Relaxed structures from a DFT study of Mo on Si's site near the interface of amorphous SiO2 on monolayer MoS2

They can include metastable forms and reference structures, such as a clean host or a free molecule. Learned potentials proposed many of the starting structures, and made any amorphous part.

A periodic cell (H8Mo17O86S32Si40), relaxed in r2SCAN+rVV10:
183
Lattice="12.6898 0 0 0 10.9897 0 0 0 22.2049" pbc="T T T"
S 11.942 2.708 1.55
S 2.421 2.715 1.552
S 5.598 2.709 1.551
S 8.771 2.702 1.55
S 7.182 5.449 1.555
S 0.84 5.461 1.557
S 4.008 5.454 1.558
S 10.36 5.454 1.554
S 2.432 8.2 1.588
S 5.597 8.202 1.557
S 8.773 8.211 1.558
S 11.934 8.198 1.565
S 7.18 10.949 1.553
S 10.355 10.944 1.552
S 0.834 10.952 1.56
S 4.005 10.951 1.553
Mo 0.839 1.794 3.111
Mo 4.01 1.797 3.104
Mo 7.184 1.792 3.109
Mo 10.356 1.788 3.108
Mo 2.424 4.541 3.117
Mo 5.595 4.537 3.112
Mo 8.773 4.532 3.107
Mo 11.942 4.541 3.107
Mo 0.833 7.285 3.122
Mo 4.016 7.279 3.12
Mo 7.191 7.285 3.106
Mo 10.35 7.284 3.116
Mo 2.423 10.044 3.121
Mo 5.593 10.04 3.111
Mo 8.765 10.032 3.113
Mo 11.939 10.033 3.115
S 2.425 2.707 4.669
S 5.596 2.706 4.667
S 8.772 2.703 4.668
S 11.943 2.713 4.652
S 4.013 5.449 4.675
S 10.351 5.447 4.663
S 0.832 5.452 4.677
S 7.188 5.451 4.664
S 2.426 8.205 4.676
S 5.608 8.197 4.656
S 8.764 8.199 4.672
S 11.935 8.201 4.677
S 10.346 10.945 4.658
S 0.833 10.957 4.676
S 4.009 10.968 4.663
S 7.178 10.954 4.669
H 4.905 8.781 6.863
O 11.042 1.347 7.247
H 11.841 6.683 7.162
O 4.659 9.555 7.381
H 10.893 0.456 7.583
O 11.006 3.933 7.69
O 11.064 6.628 7.729
H 10.29 8.368 7.673
O 9.779 9.192 7.747
O 0.636 2.662 7.937
O 7.255 9.876 7.991
Si 11.694 2.534 8.115
Si 5.719 10.116 8.46
Si 10.881 5.263 8.612
O 5.347 0.68 8.698
Si 8.49 9.115 8.722
O 3.122 2.123 8.833
O 8.111 7.591 9.101
Si 1.579 2.327 9.224
O 9.394 5.318 9.227
O 5.513 3.192 9.33
O 6.688 5.456 9.395
Si 4.6 1.874 9.467
O 11.454 2.288 9.724
O 12.05 5.165 9.722
Si 8.103 6.137 9.77
O 0.97 0.939 9.864
O 5.609 9.334 9.871
O 4.104 5.239 10.123
O 8.788 9.861 10.118
Si 5.57 4.576 10.154
O 1.38 3.509 10.338
O 1.688 6.112 10.383
O 11.235 10.792 10.483
Si 12.192 1.105 10.563
Si 0.638 4.914 10.665
O 3.692 7.735 10.666
Si 3.183 6.255 10.965
Si 4.562 9.011 11.04
O 4.459 1.649 11.069
Si 9.719 10.731 11.07
O 9.106 1.252 11.152
O 3.521 10.236 11.237
O 8.161 6.072 11.392
O 5.896 4.432 11.737
O 10.613 5.993 11.967
Si 3.798 0.593 12.095
O 12.481 1.478 12.118
O 9.191 3.672 12.185
O 0.25 5.041 12.252
O 6.985 2.216 12.428
Si 8.61 2.171 12.392
Si 9.203 5.297 12.35
O 5.43 8.792 12.394
O 3.198 5.968 12.573
O 0.845 10.097 12.565
O 9.73 10.107 12.569
O 2.423 1.217 12.658
O 12.55 7.659 12.733
Si 11.938 6.169 12.873
Si 0.929 0.684 12.964
Si 6.075 3.435 12.978
O 4.815 0.178 13.29
Si 0.733 8.781 13.495
O 7.3 10.349 13.536
O 4.636 3.014 13.625
Si 5.768 9.877 13.558
O 9.057 1.353 13.741
O 2.226 8.166 13.721
Si 8.851 10.716 13.801
O 8.967 5.6 13.909
Si 2.838 6.688 13.98
O 6.887 4.11 14.215
O 11.496 6.019 14.43
O 0.645 0.849 14.538
O 1.72 5.837 14.816
O 4.193 6.813 14.863
O 0.102 9.279 14.917
O 5.468 9.17 14.968
Si 9.997 6.043 15.067
Si 4.174 2.981 15.176
O 9.348 10.074 15.175
O 2.68 3.526 15.444
O 9.385 7.459 15.539
O 4.093 1.449 15.727
Si 0.341 10.708 15.677
Si 6.79 3.912 15.821
Si 4.811 7.962 15.821
Si 1.721 4.727 15.991
O 5.192 3.828 16.112
O 7.482 2.499 16.247
O 10.044 4.99 16.297
Si 9.254 8.891 16.265
O 11.731 0.264 16.443
O 0.319 3.973 16.361
O 7.495 5.072 16.702
O 3.644 8.611 16.734
O 1.593 10.604 16.698
O 5.953 7.362 16.814
Mo 2.725 1.172 16.974
O 7.866 9.094 17.098
O 10.536 8.939 17.228
O 9.409 1.067 17.368
O 2.263 5.368 17.383
Si 8.934 4.916 17.479
Si 10.967 0.862 17.727
Si 8.219 2.117 17.656
Si 0.221 3.208 17.812
O 1.528 2.211 17.921
Si 6.677 8.326 17.922
O 3.763 0.039 18.108
O 11.603 2.321 18.066
Si 3.848 9.415 18.139
O 8.886 3.49 18.236
H 6.532 0.886 18.537
O 9.304 6.088 18.504
O 5.441 9.193 18.541
Si 11.095 9.171 18.724
O 7.166 1.576 18.751
O 12.633 8.678 18.772
O 0.439 4.322 18.961
Si 1.782 5.263 18.957
O 11.077 10.791 18.961
O 7.422 7.667 19.197
O 2.719 8.861 19.151
O 1.408 6.681 19.573
Si 8.921 7.189 19.631
Si 1.275 8.288 19.623
O 10.065 8.35 19.686
H 3.195 3.727 19.781
O 2.962 4.652 19.878
O 8.881 6.56 21.113
O 0.948 8.839 21.104
H 8.13 6.018 21.37
H 1.639 8.749 21.773

A periodic cell (H8Mo17O86S32Si40, net moment 2 μB), relaxed in r2SCAN+rVV10:
183
Lattice="12.6898 0 0 0 10.9897 0 0 0 22.2049" pbc="T T T"
S 2.494 2.679 1.506
S 5.673 2.673 1.505
S 8.845 2.667 1.506
S 12.014 2.672 1.504
S 0.912 5.425 1.51
S 4.082 5.418 1.512
S 7.257 5.414 1.51
S 10.433 5.418 1.51
S 2.504 8.167 1.539
S 5.671 8.168 1.512
S 8.846 8.175 1.512
S 12.006 8.163 1.519
S 0.907 10.916 1.513
S 4.08 10.916 1.507
S 7.254 10.914 1.509
S 10.428 10.909 1.508
Mo 0.911 1.759 3.064
Mo 4.084 1.762 3.058
Mo 7.258 1.756 3.064
Mo 10.429 1.753 3.064
Mo 2.496 4.505 3.071
Mo 5.67 4.5 3.065
Mo 8.847 4.497 3.063
Mo 12.015 4.505 3.062
Mo 4.09 7.246 3.072
Mo 10.424 7.248 3.07
Mo 0.907 7.25 3.075
Mo 7.264 7.25 3.061
Mo 2.497 10.01 3.074
Mo 5.667 10.005 3.067
Mo 8.839 9.996 3.068
Mo 12.013 9.998 3.07
S 2.498 2.671 4.622
S 5.67 2.671 4.621
S 8.846 2.668 4.624
S 12.015 2.679 4.609
S 0.906 5.417 4.63
S 4.086 5.414 4.627
S 7.261 5.415 4.619
S 10.426 5.413 4.619
S 2.5 8.171 4.628
S 5.68 8.164 4.613
S 8.838 8.164 4.627
S 12.009 8.165 4.631
S 0.906 10.922 4.63
S 4.082 10.933 4.618
S 7.253 10.918 4.626
S 10.421 10.91 4.615
H 4.991 8.743 6.911
O 10.981 1.415 7.2
H 11.779 6.755 7.207
O 4.707 9.548 7.355
H 10.799 0.535 7.548
O 10.928 3.996 7.691
O 10.972 6.682 7.73
H 10.224 8.382 7.704
O 9.709 9.204 7.773
O 0.565 2.729 7.909
Si 11.624 2.594 8.089
O 7.25 10.002 8.088
Si 5.685 10.182 8.474
O 5.241 0.735 8.641
Si 10.794 5.32 8.622
O 3.059 2.214 8.807
Si 8.438 9.134 8.773
O 7.958 7.614 9.06
Si 1.513 2.393 9.194
O 9.293 5.371 9.214
O 5.46 3.196 9.445
Si 4.512 1.899 9.474
O 6.554 5.474 9.469
O 11.379 2.323 9.691
O 11.989 5.241 9.711
O 0.916 0.995 9.824
Si 7.983 6.171 9.762
O 5.537 9.435 9.898
O 8.805 9.757 10.216
O 1.295 3.557 10.317
Si 5.512 4.558 10.308
O 4.015 5.147 10.383
Si 12.139 1.153 10.529
O 1.637 6.148 10.473
O 11.209 10.821 10.458
O 3.72 7.684 10.608
Si 0.562 4.956 10.677
O 4.326 1.577 11.048
Si 4.507 8.994 11.042
Si 3.12 6.283 11.09
Si 9.722 10.709 11.107
O 9.064 1.213 11.163
O 3.407 10.153 11.303
O 8.063 6.129 11.379
O 5.93 4.399 11.872
O 10.495 5.928 11.928
Si 3.712 0.537 12.111
O 12.429 1.559 12.076
O 9.041 3.666 12.157
O 0.143 5.035 12.258
Si 9.066 5.29 12.322
O 6.91 2.12 12.418
Si 8.533 2.14 12.385
O 5.388 8.751 12.387
O 0.653 10.139 12.464
O 12.4 7.649 12.598
O 9.81 10.138 12.63
O 2.35 1.161 12.702
O 3.1 6.189 12.721
Si 11.805 6.161 12.834
Si 0.821 0.7 12.933
Si 6.038 3.322 13.068
O 4.793 0.143 13.257
Si 0.457 8.832 13.393
O 7.321 10.341 13.363
Si 5.794 9.876 13.487
O 4.593 2.9 13.664
O 9.009 1.362 13.752
O 1.946 8.321 13.808
Si 8.832 10.722 13.802
O 8.806 5.629 13.868
Si 2.642 6.89 14.113
O 6.882 3.871 14.349
O 11.343 6.077 14.388
O 0.506 0.828 14.507
O 12.311 9.33 14.705
O 1.556 5.998 14.928
O 5.619 9.217 14.945
Si 9.843 6.062 15.024
O 3.943 7.146 15.055
Si 4.017 2.879 15.195
O 2.669 3.733 15.243
O 9.18 10.086 15.225
O 9.228 7.467 15.535
Si 12.666 10.68 15.55
O 3.778 1.343 15.647
Si 4.772 8.239 15.894
Si 6.694 3.721 15.956
Si 1.704 4.781 15.998
O 5.1 3.582 16.189
O 9.886 4.978 16.222
O 11.434 0.345 16.326
Si 9.182 8.884 16.298
O 0.339 4.003 16.433
O 7.437 2.372 16.499
O 1.194 10.331 16.55
O 7.345 4.966 16.781
O 3.796 9.245 16.771
Mo 2.669 0.483 16.928
O 5.774 7.533 16.972
O 10.53 8.896 17.182
O 7.849 9.085 17.229
O 2.345 5.376 17.376
O 1.625 1.985 17.505
Si 8.842 4.923 17.459
O 9.376 1.047 17.726
Si 10.972 0.85 17.791
Si 0.42 3.012 17.755
Si 8.218 2.147 17.916
O 11.727 2.245 18.102
Si 6.65 8.376 18.077
O 8.928 3.558 18.315
O 9.223 6.17 18.391
Si 3.894 9.453 18.415
O 3.471 0.02 18.6
O 12.651 8.458 18.722
Si 11.152 9.075 18.667
O 5.473 9.282 18.794
Si 1.964 5.119 18.946
O 11.268 10.684 18.906
H 6.537 1.079 18.988
O 0.806 3.975 19.009
O 7.209 1.752 19.112
O 2.773 8.507 19.076
O 7.392 7.666 19.323
O 1.344 6.442 19.637
Si 8.928 7.178 19.62
Si 1.276 8.05 19.594
O 3.339 4.675 19.673
O 10.079 8.332 19.652
H 3.323 4.487 20.614
O 1.001 8.729 21.031
O 8.986 6.464 21.062
H 8.258 5.894 21.325
H 1.682 8.642 21.709

A periodic cell (H8Mo17O86S32Si40, net moment 2 μB), relaxed in r2SCAN+rVV10:
183
Lattice="12.6898 0 0 0 10.9897 0 0 0 22.2049" pbc="T T T"
S 2.489 2.688 1.52
S 5.666 2.683 1.519
S 8.839 2.677 1.519
S 12.01 2.682 1.518
S 0.908 5.434 1.524
S 4.077 5.428 1.526
S 7.251 5.424 1.524
S 10.429 5.427 1.523
S 5.665 8.176 1.526
S 8.841 8.184 1.525
S 12.002 8.172 1.533
S 0.903 10.925 1.527
S 4.074 10.926 1.521
S 7.248 10.923 1.522
S 10.423 10.918 1.521
S 2.5 8.175 1.554
Mo 0.907 1.768 3.079
Mo 4.078 1.771 3.072
Mo 7.252 1.766 3.078
Mo 10.424 1.763 3.077
Mo 2.492 4.515 3.084
Mo 5.663 4.511 3.079
Mo 8.842 4.507 3.076
Mo 12.011 4.515 3.075
Mo 0.901 7.258 3.089
Mo 4.085 7.253 3.087
Mo 7.259 7.259 3.075
Mo 10.419 7.258 3.083
Mo 2.491 10.018 3.088
Mo 5.662 10.014 3.08
Mo 8.834 10.006 3.081
Mo 12.008 10.007 3.083
S 2.493 2.681 4.637
S 5.664 2.68 4.635
S 8.841 2.678 4.637
S 12.01 2.688 4.622
S 0.901 5.426 4.644
S 4.081 5.423 4.642
S 7.256 5.425 4.632
S 10.421 5.423 4.631
S 2.494 8.179 4.643
S 5.675 8.172 4.627
S 8.833 8.174 4.64
S 12.003 8.174 4.645
S 0.901 10.931 4.644
S 4.077 10.941 4.632
S 7.248 10.927 4.638
S 10.416 10.919 4.627
H 5.004 8.757 6.892
O 10.967 1.416 7.214
H 11.758 6.743 7.181
O 4.705 9.539 7.369
H 10.806 0.529 7.552
O 10.928 3.997 7.697
O 10.971 6.683 7.733
H 10.229 8.385 7.706
O 9.714 9.208 7.779
O 0.562 2.724 7.914
Si 11.621 2.593 8.097
O 7.251 10.001 8.089
Si 5.686 10.181 8.478
O 5.242 0.734 8.643
Si 10.795 5.322 8.625
O 3.058 2.212 8.809
Si 8.441 9.135 8.774
O 7.961 7.615 9.063
Si 1.512 2.393 9.198
O 9.295 5.372 9.221
O 5.458 3.197 9.442
Si 4.511 1.899 9.473
O 6.554 5.475 9.467
O 11.381 2.327 9.701
O 11.989 5.245 9.717
O 0.917 0.997 9.835
Si 7.984 6.172 9.763
O 5.543 9.442 9.908
O 8.805 9.758 10.219
O 1.297 3.561 10.319
Si 5.51 4.56 10.302
O 4.013 5.149 10.382
Si 12.139 1.156 10.537
O 1.636 6.151 10.482
O 11.21 10.824 10.463
O 3.723 7.686 10.606
Si 0.562 4.957 10.681
O 4.326 1.578 11.048
Si 4.509 8.995 11.045
Si 3.122 6.285 11.091
Si 9.723 10.71 11.108
O 9.064 1.213 11.166
O 3.406 10.152 11.306
O 8.06 6.129 11.381
O 5.928 4.399 11.867
O 10.494 5.928 11.934
Si 3.713 0.537 12.111
O 12.429 1.559 12.086
O 9.041 3.666 12.161
O 0.142 5.032 12.263
Si 9.064 5.29 12.324
O 6.91 2.121 12.422
Si 8.534 2.139 12.388
O 5.384 8.749 12.393
O 0.65 10.138 12.468
O 12.399 7.645 12.606
O 9.812 10.138 12.632
O 2.351 1.16 12.705
O 3.108 6.195 12.723
Si 11.804 6.157 12.841
Si 0.823 0.699 12.937
Si 6.035 3.324 13.063
O 4.795 0.145 13.257
Si 0.456 8.83 13.395
O 7.321 10.339 13.365
Si 5.793 9.876 13.489
O 4.591 2.899 13.66
O 9.008 1.361 13.755
O 1.948 8.325 13.81
Si 8.832 10.72 13.803
O 8.802 5.627 13.871
Si 2.643 6.894 14.114
O 6.87 3.884 14.346
O 11.339 6.069 14.395
O 0.514 0.822 14.514
O 12.311 9.327 14.708
O 1.552 5.999 14.921
O 5.617 9.221 14.949
Si 9.838 6.057 15.028
O 3.938 7.153 15.066
Si 4.012 2.874 15.187
O 2.67 3.737 15.235
O 9.18 10.082 15.225
O 9.225 7.463 15.539
O 3.763 1.338 15.634
Si 12.656 10.678 15.552
Si 6.691 3.72 15.95
Si 4.766 8.249 15.9
Si 1.696 4.779 15.987
O 5.097 3.563 16.194
O 9.871 4.976 16.229
O 11.416 0.345 16.313
Si 9.186 8.881 16.299
O 0.333 3.993 16.412
O 7.453 2.379 16.481
O 1.171 10.34 16.572
O 7.327 4.967 16.785
O 3.792 9.261 16.773
Mo 2.657 0.487 16.921
O 5.764 7.546 16.984
O 10.537 8.89 17.179
O 7.854 9.089 17.232
O 2.332 5.365 17.371
O 1.649 2.011 17.521
Si 8.825 4.927 17.464
O 9.369 1.044 17.735
Si 0.416 3.017 17.744
Si 10.968 0.845 17.785
Si 8.213 2.147 17.908
O 11.729 2.238 18.087
Si 6.649 8.39 18.081
O 8.904 3.562 18.322
O 9.202 6.175 18.394
Si 3.899 9.481 18.417
O 3.474 0.05 18.591
O 12.657 8.457 18.73
Si 11.157 9.07 18.667
O 5.482 9.317 18.788
O 11.27 10.682 18.898
O 0.784 3.99 18.994
Si 1.954 5.121 18.951
H 6.702 0.916 19.052
O 7.173 1.752 19.081
O 2.78 8.54 19.084
O 7.385 7.684 19.331
H 3.743 3.915 19.545
O 1.38 6.457 19.635
Si 8.92 7.185 19.626
Si 1.288 8.062 19.602
O 10.078 8.332 19.648
O 3.269 4.71 19.799
O 1.004 8.733 21.039
O 8.979 6.473 21.067
H 8.232 5.944 21.363
H 1.672 8.627 21.729

A periodic cell (H8Mo17O86S32Si40, charge -1, net moment 1 μB), relaxed in r2SCAN+rVV10:
183
Lattice="12.6898 0 0 0 10.9897 0 0 0 22.2049" pbc="T T T"
S 0.946 0.013 1.5
S 4.115 0.013 1.494
S 7.291 0.013 1.493
S 10.465 0.008 1.495
S 2.53 2.763 1.496
S 5.708 2.758 1.495
S 8.883 2.756 1.498
S 12.053 2.758 1.499
S 0.95 5.507 1.502
S 4.119 5.501 1.5
S 7.297 5.498 1.504
S 10.477 5.5 1.512
S 12.042 8.247 1.509
S 2.538 8.251 1.527
S 5.708 8.251 1.502
S 8.883 8.259 1.5
Mo 4.118 1.846 3.044
Mo 7.293 1.842 3.05
Mo 7.303 7.334 3.048
Mo 5.703 10.094 3.047
Mo 8.873 10.084 3.049
Mo 0.949 1.842 3.053
Mo 10.466 1.839 3.052
Mo 2.535 4.59 3.056
Mo 5.703 4.585 3.051
Mo 8.883 4.581 3.057
Mo 12.062 4.587 3.057
Mo 0.939 7.332 3.062
Mo 4.123 7.325 3.056
Mo 10.461 7.339 3.056
Mo 2.532 10.095 3.058
Mo 12.05 10.084 3.051
S 0.944 0.014 4.611
S 4.119 0.025 4.599
S 7.289 0.013 4.604
S 10.459 0.001 4.591
S 8.881 2.75 4.608
S 2.536 2.757 4.606
S 5.705 2.756 4.603
S 12.054 2.756 4.599
S 0.952 5.502 4.617
S 4.123 5.499 4.61
S 7.295 5.501 4.603
S 10.471 5.503 4.602
S 2.535 8.255 4.607
S 5.714 8.252 4.589
S 8.874 8.254 4.607
S 12.047 8.256 4.613
H 10.928 6.419 6.719
H 5.099 8.93 6.672
O 10.862 1.401 7.257
H 10.906 0.457 7.438
O 4.731 9.462 7.391
O 10.883 3.954 7.722
O 10.915 6.612 7.672
H 10.261 8.349 7.738
O 9.747 9.171 7.835
O 0.525 2.658 7.909
Si 11.583 2.553 8.104
O 7.269 9.979 8.12
Si 5.695 10.15 8.473
Si 10.748 5.295 8.618
O 5.239 0.705 8.651
O 3.039 2.189 8.818
Si 8.454 9.102 8.797
O 7.962 7.585 9.092
Si 1.49 2.374 9.19
O 9.266 5.31 9.284
Si 4.496 1.865 9.471
O 5.438 3.168 9.459
O 6.523 5.458 9.493
O 11.376 2.317 9.726
O 11.95 5.285 9.709
Si 7.961 6.141 9.787
O 0.915 0.988 9.87
O 5.53 9.439 9.92
O 1.263 3.572 10.28
Si 5.482 4.531 10.315
O 8.806 9.722 10.253
O 3.98 5.107 10.407
O 1.617 6.155 10.489
O 11.21 10.809 10.494
Si 12.132 1.148 10.558
O 3.736 7.649 10.62
Si 0.53 4.966 10.652
O 4.307 1.538 11.049
Si 4.507 8.968 11.05
Si 3.102 6.262 11.1
Si 9.721 10.687 11.126
O 9.055 1.188 11.185
O 3.389 10.108 11.332
O 8.021 6.107 11.411
O 5.902 4.369 11.883
O 10.461 5.92 11.943
Si 3.701 0.503 12.117
O 12.423 1.547 12.111
O 9.024 3.645 12.179
O 0.115 5.021 12.241
Si 9.037 5.271 12.337
O 6.896 2.093 12.433
Si 8.52 2.117 12.4
O 5.387 8.724 12.399
O 0.639 10.118 12.483
O 12.375 7.631 12.61
O 2.346 1.129 12.726
O 3.082 6.176 12.736
O 9.812 10.124 12.656
Si 11.782 6.14 12.833
Si 0.815 0.678 12.953
Si 6.02 3.294 13.075
O 4.79 0.119 13.263
Si 0.433 8.81 13.406
O 7.317 10.318 13.378
Si 5.79 9.852 13.493
O 4.58 2.866 13.679
O 8.994 1.345 13.773
O 1.918 8.296 13.834
Si 8.826 10.704 13.82
O 8.788 5.602 13.888
Si 2.625 6.869 14.129
O 6.86 3.852 14.355
O 11.332 6.044 14.393
O 0.506 0.798 14.531
O 12.284 9.309 14.716
O 1.549 5.967 14.947
Si 9.833 6.037 15.033
O 5.614 9.196 14.954
O 3.924 7.138 15.074
Si 4.007 2.842 15.208
O 9.167 10.068 15.245
O 2.665 3.704 15.258
O 9.226 7.449 15.538
Si 12.644 10.653 15.566
O 3.762 1.306 15.656
Si 4.76 8.23 15.909
Si 6.689 3.693 15.961
Si 1.696 4.749 16.015
O 5.096 3.534 16.208
O 9.872 4.959 16.236
O 11.412 0.327 16.333
Si 9.18 8.859 16.313
O 0.329 3.967 16.439
O 7.456 2.357 16.497
O 1.165 10.297 16.573
O 7.326 4.946 16.785
O 3.793 9.248 16.781
Mo 2.653 0.438 16.933
O 5.755 7.522 16.991
O 10.533 8.872 17.188
O 7.846 9.057 17.243
O 2.334 5.329 17.397
O 1.629 1.96 17.514
Si 8.823 4.911 17.47
Si 10.964 0.817 17.809
O 9.364 1.016 17.761
Si 0.415 2.979 17.764
Si 8.214 2.127 17.927
O 11.722 2.212 18.109
Si 6.642 8.358 18.095
O 8.907 3.545 18.323
O 9.195 6.167 18.386
Si 3.891 9.444 18.433
O 3.449 0.009 18.61
O 12.652 8.422 18.727
Si 11.154 9.037 18.68
O 5.474 9.286 18.799
O 11.269 10.649 18.913
O 0.802 3.936 19.017
Si 1.955 5.083 18.981
O 7.166 1.744 19.092
O 2.775 8.485 19.071
H 6.869 0.842 19.224
O 7.376 7.655 19.345
O 1.362 6.423 19.638
Si 8.91 7.15 19.644
Si 1.281 8.028 19.612
O 10.067 8.302 19.65
H 3.643 3.813 19.749
O 3.27 4.693 19.832
O 1.004 8.724 21.028
O 8.986 6.404 21.053
H 8.209 6.057 21.508
H 1.629 8.601 21.759

A periodic cell (H8Mo17O86S32Si40, charge -1, net moment 1 μB), relaxed in r2SCAN+rVV10:
183
Lattice="12.6898 0 0 0 10.9897 0 0 0 22.2049" pbc="T T T"
S 0.902 0.02 1.468
S 4.074 0.02 1.46
S 7.25 0.02 1.463
S 10.423 0.015 1.465
S 2.488 2.77 1.463
S 5.668 2.763 1.461
S 8.842 2.763 1.467
S 12.01 2.765 1.467
S 0.906 5.515 1.47
S 4.076 5.506 1.464
S 7.257 5.505 1.472
S 10.435 5.508 1.483
S 2.495 8.26 1.494
S 5.669 8.259 1.468
S 8.842 8.267 1.469
S 11.999 8.255 1.478
Mo 0.905 1.849 3.02
Mo 7.252 1.848 3.018
Mo 10.424 1.846 3.022
Mo 4.077 1.852 3.01
Mo 2.491 4.596 3.023
Mo 5.664 4.59 3.017
Mo 8.842 4.587 3.026
Mo 12.019 4.593 3.026
Mo 0.897 7.34 3.03
Mo 4.081 7.334 3.02
Mo 7.261 7.341 3.016
Mo 10.419 7.346 3.027
Mo 2.49 10.103 3.024
Mo 5.661 10.101 3.014
Mo 8.832 10.09 3.019
Mo 12.007 10.091 3.021
S 0.903 0.022 4.579
S 4.077 0.033 4.565
S 7.246 0.02 4.573
S 10.417 0.009 4.562
S 2.495 2.763 4.572
S 5.663 2.763 4.57
S 8.839 2.756 4.578
S 12.013 2.764 4.568
S 0.91 5.51 4.584
S 4.082 5.506 4.573
S 7.252 5.508 4.571
S 10.429 5.51 4.572
S 2.495 8.263 4.574
S 5.671 8.258 4.556
S 8.832 8.261 4.578
S 12.006 8.264 4.583
H 10.914 6.423 6.707
H 5.083 8.944 6.654
O 10.867 1.403 7.226
H 10.884 0.463 7.432
O 4.717 9.504 7.352
O 10.869 3.956 7.704
O 10.9 6.614 7.659
H 10.246 8.357 7.728
O 9.731 9.178 7.822
O 0.516 2.67 7.896
Si 11.573 2.557 8.085
O 7.253 9.984 8.106
Si 5.679 10.159 8.457
Si 10.733 5.295 8.605
O 5.23 0.714 8.655
O 3.028 2.194 8.812
Si 8.438 9.109 8.786
O 7.952 7.589 9.079
Si 1.476 2.378 9.178
O 9.251 5.313 9.269
Si 4.485 1.876 9.469
O 5.426 3.18 9.453
O 6.508 5.467 9.487
O 11.359 2.313 9.703
O 11.934 5.282 9.696
O 0.899 0.989 9.849
Si 7.948 6.146 9.777
O 5.505 9.423 9.889
O 8.787 9.731 10.241
O 1.246 3.571 10.273
Si 5.47 4.541 10.314
O 3.969 5.118 10.401
Si 12.117 1.148 10.54
O 1.6 6.153 10.473
O 11.193 10.81 10.479
Si 0.513 4.967 10.641
O 3.704 7.66 10.624
O 4.296 1.556 11.048
Si 4.489 8.977 11.035
Si 3.081 6.266 11.095
Si 9.704 10.694 11.115
O 9.041 1.196 11.173
O 3.381 10.127 11.314
O 8.01 6.115 11.4
O 5.889 4.378 11.881
O 10.449 5.931 11.93
Si 3.688 0.516 12.111
O 12.408 1.55 12.091
O 9.013 3.654 12.165
O 0.099 5.027 12.23
Si 9.027 5.279 12.327
O 6.884 2.102 12.421
Si 8.508 2.127 12.389
O 5.377 8.739 12.379
O 0.631 10.124 12.472
O 12.366 7.641 12.596
O 9.795 10.131 12.644
O 2.33 1.14 12.713
O 3.054 6.171 12.729
Si 11.77 6.151 12.82
Si 0.8 0.686 12.939
Si 6.01 3.301 13.073
O 4.772 0.126 13.258
Si 0.423 8.817 13.397
O 7.302 10.331 13.368
Si 5.776 9.861 13.482
O 4.569 2.876 13.679
O 8.983 1.354 13.761
O 1.906 8.299 13.826
Si 8.811 10.714 13.81
O 8.779 5.61 13.877
Si 2.61 6.871 14.124
O 6.859 3.85 14.352
O 11.321 6.059 14.38
O 0.484 0.812 14.514
O 12.274 9.32 14.706
O 5.602 9.197 14.939
O 1.539 5.976 14.956
Si 9.824 6.048 15.022
O 3.92 7.136 15.054
Si 4 2.854 15.213
O 9.153 10.079 15.234
O 2.655 3.712 15.265
O 9.213 7.459 15.527
Si 12.64 10.664 15.555
O 3.762 1.318 15.663
Si 4.753 8.226 15.893
Si 6.682 3.699 15.96
Si 1.692 4.759 16.026
O 5.09 3.556 16.201
O 9.872 4.968 16.222
O 11.415 0.337 16.334
Si 9.162 8.87 16.302
O 7.435 2.356 16.503
O 0.325 3.984 16.457
O 1.172 10.302 16.545
O 7.331 4.95 16.778
O 3.782 9.236 16.768
Mo 2.649 0.448 16.936
O 5.751 7.516 16.97
O 10.512 8.886 17.179
O 7.827 9.063 17.23
O 2.337 5.344 17.405
O 1.6 1.951 17.502
Si 8.828 4.915 17.46
O 9.359 1.027 17.742
Si 10.957 0.829 17.806
Si 0.408 2.986 17.775
Si 8.209 2.136 17.927
O 11.71 2.225 18.119
Si 6.628 8.353 18.081
O 8.92 3.549 18.311
O 9.202 6.171 18.376
Si 3.87 9.421 18.421
O 3.432 10.973 18.612
O 12.634 8.427 18.7
Si 11.137 9.048 18.668
O 5.451 9.262 18.792
O 11.258 10.658 18.91
O 0.805 3.94 19.029
Si 1.95 5.097 18.98
H 6.64 0.984 19.094
O 7.194 1.766 19.121
O 2.754 8.454 19.052
O 7.368 7.647 19.326
O 1.305 6.417 19.648
Si 8.905 7.154 19.629
Si 1.252 8.026 19.594
O 10.057 8.31 19.643
O 3.324 4.675 19.717
H 3.337 4.592 20.674
O 8.976 6.413 21.044
O 0.978 8.747 21
H 8.198 6.03 21.465
H 1.605 8.635 21.73
